HgCd₃S₂Se₂ (space group R3m), +2.25% shear strain between [0001] and [11-20] by HSE06 hybrid DFT => lowest optical-branch frequency at the BZ center (negative for an imaginary mode) 23.93 cm⁻¹